First-principles data

r2SCAN+rVV10 predicts that HgSbAs (space group P3m1) has a calculated E_gap with SO coupling of 0.00 eV.